PBE0-D3(BJ)/SMD//B3LYP-D4 predicts that the aqueous cleavage of the Si-O bond of Si(OH)3-OH by H3PO4 with H3O⁺ (3 further explicit waters, etchant at 1 mol/L, its parts already together, associative path) (remark: this method missed its lab check) has a ΔG of the reactant complex vs. separated reactants (25 °C) of 7.0 kJ mol⁻¹, a Gibbs free energy change for forming the intermediate adduct from the separated reactants at 25 °C of 40.8 kJ mol⁻¹, a ΔG‡(TS2) with respect to the separated reactants for Si–O bond scission at 25 °C of 47.3 kJ mol⁻¹ and a Gibbs free energy of the product complex relative to the separated reactants at 25 °C of 7.3 kJ mol⁻¹.
ωB97M-V/C-PCM//B3LYP-D4 gives Si-C cleavage by OH⁻(aq) in Si(OH)3-CH(SiH3)2 (cluster model for SiC or SiCO) (3 added explicit waters, c(etchant) = 1 mol/L, along the associative path) (remark: this method missed its lab check) a ΔG of the reactant complex vs. separated reactants (25 °C) of -14.8 kJ mol⁻¹, a G_rel of the 1st TS (forming Si–O bond, 25 °C, zero at separated reactants) of 39.3 kJ mol⁻¹, a Gibbs free energy change for forming the intermediate adduct from the separated reactants at 25 °C of 15.5 kJ mol⁻¹, a Gibbs free energy of TS2 (Si–C bond cleavage with H transfer) relative to the separated reactants at 25 °C of 56.3 kJ mol⁻¹ and a Gibbs free energy of the product complex relative to the separated reactants at 25 °C of -86.7 kJ mol⁻¹.
r²SCAN-D4/SMD//B3LYP-D4 predicts that the cleavage of the Ga-O bond in Ga(OH)2(H2O)-OSi(OH)3 (a model cluster for Ga silicate) by aqueous HCl (with 3 extra waters treated explicitly, 1 mol L⁻¹ preassembled etchant, metal first coordinates the incoming group) (remark: this method missed its lab check; includes the metal's uptake of water; the metal may hold too few waters; forms with a further bridge, which can be much lower, were left out) has a ΔG of the reactant complex vs. separated reactants (25 °C) of -33.0 kJ mol⁻¹, a G_rel of the 1st TS (forming Ga–Cl bond, 25 °C, zero at separated reactants) of -23.7 kJ mol⁻¹, a ΔG of the first intermediate (bond unbroken, new non-aqua ligand on the metal) vs. separated reactants at 25 °C of -52.3 kJ mol⁻¹, a G(INT2) − G(separated reactants) at 25 °C (bond intact, new non-aqua ligand on the metal) of -30.6 kJ mol⁻¹, a free energy at 25 °C of the third activated complex (cleavage of the Ga-O bond) with the separated reactants taken as zero of -21.9 kJ mol⁻¹ and a Gibbs free energy of the product complex relative to the separated reactants at 25 °C of -44.2 kJ mol⁻¹.
PBE0-D3(BJ)/SMD//B3LYP-D4 predicts that the cleavage of the Y–O bond by aqueous OH⁻ in the Y(OH)F(H2O)-OY(OH)2(H2O) cluster model of Y2O3 (1 M etchant, +3 explicit H2O, hydrolytic cleavage) (remark: this method missed its lab check; includes the metal's uptake of water; the metal may hold too few waters; forms with a further bridge, which can be much lower, were left out) has a ΔG of the reactant complex vs. separated reactants (25 °C) of -68.8 kJ mol⁻¹, a transition-state Gibbs energy with respect to the separated reactants (Y–O scission, 25 °C) of -37.1 kJ mol⁻¹ and a Gibbs free energy of the product complex relative to the separated reactants at 25 °C of -42.4 kJ mol⁻¹.
DLPNO-CCSD(T)/CBS//B3LYP-D4 plus ωB97M-V/SMD solvation gives the silicon nitride wet-etch step in which aqueous H3O⁺ breaks the Si-N bond of the model cluster Si(NH2)2(OH)-NH2 by acid hydrolysis (3 added explicit waters, c(etchant) = 1 mol/L, along the associative path) (remark: this method missed its lab check) a ΔG of the reactant complex vs. separated reactants (25 °C) of -21.6 kJ mol⁻¹, a G_rel of the 1st TS (forming Si–O bond, 25 °C, zero at separated reactants) of 1.5 kJ mol⁻¹, a ΔG‡ of TS2 (3 H transfers) measured from the separated reactants at 25 °C of 0.7 kJ mol⁻¹, a G(INT2, adduct) − G(separated reactants) at 25 °C of -84.9 kJ mol⁻¹, a free energy at 25 °C of the third activated complex (cleavage of the Si-N bond) with the separated reactants taken as zero of -47.5 kJ mol⁻¹ and a Gibbs free energy of the product complex relative to the separated reactants at 25 °C of -130.8 kJ mol⁻¹.
r²SCAN-D4/SMD//B3LYP-D4 predicts that Zr-N bond breaking by aqueous HF etchant on surface-oxidized Zr nitride (surface cluster model Zr(OH)3-NHZr(OH)3) (extra explicit waters: 3, etchant: 1 M, path: new group binds to the metal first) (remark: this method missed its lab check; includes the metal's uptake of water; the metal may hold too few waters; forms with a further bridge, which can be much lower, were left out) has a ΔG of the reactant complex vs. separated reactants (25 °C) of -138.7 kJ mol⁻¹, a G_rel of the 1st TS (forming Zr–F bond, 25 °C, zero at separated reactants) of -117.5 kJ mol⁻¹, a relative Gibbs energy ΔG of the intermediate (bond uncleaved, incoming non-water group bound to the metal, 25 °C, separated reactants as zero) of -168.3 kJ mol⁻¹ and a Gibbs free energy of the product complex relative to the separated reactants at 25 °C of -222.6 kJ mol⁻¹.
ωB97M-V/C-PCM//B3LYP-D4 predicts that the cleavage of the Ga–P bond by aqueous OH⁻ in the Ga(OH)2(H2O)-PH2 cluster model of GaP (1 M etchant, +2 explicit H2O, hydrolytic cleavage) (remark: this method missed its lab check; includes the metal's uptake of water; the metal may hold too few waters) has a ΔG of the reactant complex vs. separated reactants (25 °C) of -87.0 kJ mol⁻¹, a free energy ΔG at 25 °C of the first activated complex, in which Ga-O forms as Ga-P breaks, taking the separated reactants as zero of 10.3 kJ mol⁻¹, a Gibbs energy of the intermediate relative to the separated reactants (with the bond broken and no new group other than water on the metal, 25 °C) of -9.8 kJ/mol, a G(TS2) − G(separated reactants) for H transfer at 25 °C of -10.7 kJ mol⁻¹ and a Gibbs free energy of the product complex relative to the separated reactants at 25 °C of -83.0 kJ mol⁻¹.
PBE0-D3(BJ)/SMD//B3LYP-D4 predicts that the aqueous cleavage of the Nb-O bond of NbO(OH)2-ONbO(OH)2 (a cluster model of Nb2O5) by water (3 further explicit waters, in pure water, hydrolysis) (remark: this method missed its lab check; includes the metal's uptake of water; the metal may hold too few waters; forms with a further bridge, which can be much lower, were left out) has a ΔG of the reactant complex vs. separated reactants (25 °C) of -8.4 kJ mol⁻¹, a transition-state Gibbs energy with respect to the separated reactants (Nb–O scission, 25 °C) of 32.7 kJ mol⁻¹ and a Gibbs free energy of the product complex relative to the separated reactants at 25 °C of 16.5 kJ mol⁻¹.
ωB97M-V/C-PCM//B3LYP-D4 predicts that the cleavage of the Ge–Si bond by aqueous OH⁻ in the Ge(SiH3)2(OH)-SiH3 cluster model of SiGe (microsolvated by 3 additional H2O, c(etchant) = 1 mol/L, direct path without an adduct) (remark: this method missed its lab check) has a ΔG of the reactant complex vs. separated reactants (25 °C) of 8.6 kJ mol⁻¹, an intermediate free energy referenced to the free reactants (bond broken, entering group bonded to the centre, 25 °C) of 70.3 kJ mol⁻¹, a G(TS2) − G(separated reactants) for H transfer at 25 °C of 81.3 kJ mol⁻¹ and a Gibbs free energy of the product complex relative to the separated reactants at 25 °C of 5.5 kJ mol⁻¹.
LC-ωPBE-D3(BJ)/SMD//B3LYP-D4 gives the aqueous cleavage of the Zn-O bond of Zn(OH)(H2O)2-OZn(OH)(H2O)2 (a cluster model of an oxide of In, Ga, Zn or Sn, such as IGZO or ITO) by water (hydrolytic cleavage in neat water with 3 additional explicit waters) (remark: this method missed its lab check; includes the metal's uptake of water; the metal may hold too few waters; forms with a further bridge, which can be much lower, were left out) a ΔG of the reactant complex vs. separated reactants (25 °C) of -10.5 kJ mol⁻¹, a transition-state Gibbs energy with respect to the separated reactants (Zn–O scission, 25 °C) of 28.5 kJ mol⁻¹ and a Gibbs free energy of the product complex relative to the separated reactants at 25 °C of -0.1 kJ mol⁻¹.
PBE0-D3(BJ)/SMD//B3LYP-D4 gives the rupture of the silicon-silicon dimer bond of SiF-Si by the aqueous OH⁻ anion in a model silicon cluster (a nine-atom cage taken from Si(100) and passivated with hydrogen) (3 added explicit waters, c(etchant) = 1 mol/L, along the associative path) (remark: this method missed its lab check) a ΔG of the reactant complex vs. separated reactants (25 °C) of 33.5 kJ mol⁻¹, a ΔG_TS1 referenced to the separate reactants (Si–O bond making and H transfer, T = 25 °C) of 42.4 kJ mol⁻¹, a free energy of intermediate 1 (adduct) at 25 °C with respect to the separated reactants of -22.5 kJ mol⁻¹, a relative Gibbs energy of TS2 (Si-Si cleavage, 25 °C, separated reactants = 0) of -10.6 kJ mol⁻¹, a Gibbs free energy of the second intermediate (bond cleaved, new group on the central atom) relative to the separated reactants at 25 °C of -22.2 kJ mol⁻¹ and a ΔG(separated reactants → H-transfer TS3) at 25 °C of -16.4 kJ mol⁻¹.
ωB97M-V/SMD//B3LYP-D4 predicts that attack by H2O2, with retention of its O–O bond, that ruptures the Si–O bond of a Si(OH)2F-OSi(OH)3 cluster representing SiO2 in aqueous medium (3 added explicit waters, c(etchant) = 1 mol/L, along the associative path) (remark: this method missed its lab check) has a ΔG of the reactant complex vs. separated reactants (25 °C) of 12.7 kJ mol⁻¹, a ΔG_TS1 referenced to the separate reactants (Si–O bond making and H transfer, T = 25 °C) of 47.9 kJ mol⁻¹, a free energy of intermediate 1 (adduct) at 25 °C with respect to the separated reactants of 47.7 kJ mol⁻¹, a G(TS2) − G(separated reactants) for H transfer at 25 °C of 71.4 kJ mol⁻¹, a G(INT2, adduct) − G(separated reactants) at 25 °C of 71.4 kJ mol⁻¹ and a free energy at 25 °C of the third activated complex (cleavage of the Si-O bond) with the separated reactants taken as zero of 75.7 kJ mol⁻¹.
ωB97M-V/SMD//B3LYP-D4 gives the aqueous cleavage of the Si-B bond of SiH2(OH)-BH3⁻ (a cluster model of boron-doped silicon) by water (direct reaction in pure water with 3 more waters included explicitly, no intermediate adduct) (remark: this method missed its lab check) a ΔG of the reactant complex vs. separated reactants (25 °C) of 15.8 kJ mol⁻¹, a free energy ΔG at 25 °C of the first activated complex, for transfer of H, taking the separated reactants as zero of 146.5 kJ mol⁻¹, an intermediate Gibbs free energy w.r.t. reactants at infinite separation (unbroken bond, 25 °C) of 43.5 kJ mol⁻¹, a Gibbs energy of the second transition state relative to the separated reactants (Si-O forms and Si-B breaks, 25 °C) of 54.2 kJ/mol and a Gibbs free energy of the product complex relative to the separated reactants at 25 °C of -81.1 kJ mol⁻¹.
r²SCAN-D4/SMD//B3LYP-D4 gives NH3-assisted hydrolysis of the Ta–O bond in the Ta2O5 cluster model TaO(OH)2-OTaO(OH)2 in aqueous solution (1 M etchant, +3 explicit H2O, hydrolytic cleavage) (remark: this method missed its lab check; includes the metal's uptake of water; the metal may hold too few waters; forms with a further bridge, which can be much lower, were left out) a ΔG of the reactant complex vs. separated reactants (25 °C) of -94.2 kJ mol⁻¹ and a Gibbs free energy of the product complex relative to the separated reactants at 25 °C of -35.5 kJ mol⁻¹.
r²SCAN-D4/SMD//B3LYP-D4 predicts that the Si–H bond-breaking reaction of SiH(GeH3)F–H, a cluster model for SiGe, with HF2⁻(aq) (3 added explicit waters, c(etchant) = 1 mol/L, along the associative path) (remark: this method missed its lab check) has a ΔG of the reactant complex vs. separated reactants (25 °C) of 29.0 kJ mol⁻¹, a Gibbs free energy change for forming the intermediate adduct from the separated reactants at 25 °C of 8.6 kJ mol⁻¹, a relative Gibbs energy of TS2 (Si-H cleavage and H transfer, 25 °C, separated reactants = 0) of 42.8 kJ mol⁻¹ and a Gibbs free energy of the product complex relative to the separated reactants at 25 °C of -96.3 kJ mol⁻¹.
ωB97M-V/SMD//B3LYP-D4 gives the aqueous oxidation of the Si-Si bond of Si(SiH3)(CH3)(OH)-SiH3 (a cluster model of silicon with carbon) by peracetic acid (1 M etchant, +3 explicit H2O, multi-step oxidation) (remark: this method missed its lab check) a ΔG of the reactant complex vs. separated reactants (25 °C) of 22.8 kJ mol⁻¹, a G_rel of the 1st TS (forming Si–O bond, 25 °C, zero at separated reactants) of 101.0 kJ mol⁻¹, a Gibbs free energy change for forming the intermediate adduct from the separated reactants at 25 °C of 46.6 kJ mol⁻¹, a Gibbs free energy of TS2 (Si–O formation, Si–Si and O–O cleavage, H transfer) relative to the separated reactants at 25 °C of 83.6 kJ mol⁻¹ and a Gibbs free energy of the product complex relative to the separated reactants at 25 °C of -523.5 kJ mol⁻¹.